According to PET-MAD-S 1.6 (machine-learned potential), C3Si5 (space group P3m1) has a volume of 11.5 Å³/atom.